First-principles data

cubic titanium nitride in No. 225, cleavage along a (100) plane doped with Cu at Ti sites, 2.79 Cu per nm² or 1 per 4 primitive cells of the plane, neutral cell, cut between atomic planes 2.12 Å apart, with Ti and N outermost on both sides
functional: DFT (r2SCAN)
tensile stress across the cleavage plane when rigidly opened by 0.25 Å: 27.0 GPa
tensile stress across the cleavage plane when rigidly opened by 0.38 Å: 29.1 GPa
tensile stress across the cleavage plane when rigidly opened by 0.45 Å: 28.9 GPa
tensile stress across the cleavage plane when rigidly opened by 0.65 Å: 25.3 GPa
tensile stress across the cleavage plane when rigidly opened by 0.9 Å: 18.6 GPa
tensile stress across the cleavage plane when rigidly opened by 1.4 Å: 8.35 GPa

hexagonal tantalum nitride in No. 189, mode I cleavage on (11-20), ε-phase structure, cut between atomic planes 1.58 Å apart, with N outermost on one side and Ta on the other
functional: DFT (r2SCAN)
remark: r2SCAN probably overstates the clean faces' magnetism
tensile stress across the cleavage plane when rigidly opened by 0.15 Å: 33.3 GPa
tensile stress across the cleavage plane when rigidly opened by 0.3 Å: 50.0 GPa
tensile stress across the cleavage plane when rigidly opened by 0.45 Å: 55.9 GPa
tensile stress across the cleavage plane when rigidly opened by 0.5 Å: 56.2 GPa
tensile stress across the cleavage plane when rigidly opened by 0.6 Å: 55.1 GPa
tensile stress across the cleavage plane when rigidly opened by 0.8 Å: 48.1 GPa

hexagonal ruthenium in No. 194, cleavage along a (0001) plane doped with Co at Ru sites, 15.79 Co per nm² or 1 per primitive cell of the plane, neutral cell, cut between atomic planes 2.13 Å apart
functional: DFT (r2SCAN)
tensile stress across the cleavage plane when rigidly opened by 0.25 Å: 24.3 GPa
tensile stress across the cleavage plane when rigidly opened by 0.45 Å: 31.1 GPa
tensile stress across the cleavage plane when rigidly opened by 0.65 Å: 32.6 GPa
tensile stress across the cleavage plane when rigidly opened by 0.9 Å: 29.5 GPa
tensile stress across the cleavage plane when rigidly opened by 1.4 Å: 17.1 GPa
tensile stress across the cleavage plane when rigidly opened by 2.2 Å: 6.38 GPa

cubic rhodium metal in No. 225, cleavage along a (111) plane doped with Mo at Rh sites, 4.0 Mo per nm² or 1 per 4 primitive cells of the plane, neutral cell, cut between atomic planes 2.19 Å apart
functional: DFT (r2SCAN)
remark: r2SCAN probably overstates the clean faces' magnetism
tensile stress across the cleavage plane when rigidly opened by 0.25 Å: 30.5 GPa
tensile stress across the cleavage plane when rigidly opened by 0.45 Å: 36.3 GPa
tensile stress across the cleavage plane when rigidly opened by 0.65 Å: 34.7 GPa
tensile stress across the cleavage plane when rigidly opened by 0.9 Å: 29.0 GPa
tensile stress across the cleavage plane when rigidly opened by 1.4 Å: 16.6 GPa
tensile stress across the cleavage plane when rigidly opened by 2.2 Å: 5.45 GPa

TiO2 in P42/mnm, cleavage on the (001) plane, rutile-type structure, cut between atomic planes 1.48 Å apart, with Ti and O outermost on both sides
functional: DFT (r2SCAN)
tensile stress across the cleavage plane when rigidly opened by 1.05 Å: 27.4 GPa
tensile stress across the cleavage plane when rigidly opened by 1.4 Å: 17.9 GPa
tensile stress across the cleavage plane when rigidly opened by 1.9 Å: 9.11 GPa
tensile stress across the cleavage plane when rigidly opened by 2.6 Å: 3.33 GPa
tensile stress across the cleavage plane when rigidly opened by 3.6 Å: 0.72 GPa

hexagonal zirconium diboride in No. 191, mode I cleavage on (11-20), AlB2-type structure, cut between atomic planes 1.58 Å apart, with Zr and B outermost on both sides
functional: DFT (r2SCAN)
tensile stress across the cleavage plane when rigidly opened by 0.15 Å: 29.5 GPa
tensile stress across the cleavage plane when rigidly opened by 0.3 Å: 46.3 GPa
tensile stress across the cleavage plane when rigidly opened by 0.45 Å: 54.3 GPa
tensile stress across the cleavage plane when rigidly opened by 0.6 Å: 56.3 GPa
tensile stress across the cleavage plane when rigidly opened by 0.8 Å: 53.5 GPa
tensile stress across the cleavage plane when rigidly opened by 1.05 Å: 43.3 GPa